Simulation summary

columbite-type magnesium metavanadate (Pbcn), vanadium-on-Mg antisite
functional: DFT-HSE06
(3+/2+) level relative to the valence band maximum: 1.54 eV
(3+/2+) level's depth below the conduction band minimum: 2.02 eV
(2+/+) level relative to the valence band maximum: 2.17 eV
(2+/+) level's depth below the conduction band minimum: 1.39 eV
(+/−) level relative to the valence band maximum: 2.34 eV
(+/−) level's depth below the conduction band minimum: 1.22 eV

monoclinic HfO2 (P21/c), Mg on Hf's site next to Nb on Hf's site
functional: PBE0
(−/2−) level relative to the valence band maximum: 4.66 eV
(2−/3−) level relative to the valence band maximum: 5.42 eV

ZrGeTe4 (Cmc21), As_Te defect, site 4a at 0 0.48 0.47
functional: DFT-HSE06
(0/−) level relative to the valence band maximum: 0.02 eV
(0/−) level's depth below the conduction band minimum: 0.72 eV

V2Bi4O11 (P-1), Cl_O defect, site 2i at 0.02 0.76 0.49
functional: DFT-HSE06
remark: further charges may be stable
(+/0) level relative to the valence band maximum: 2.47 eV
(+/0) level's depth below the conduction band minimum: 0.83 eV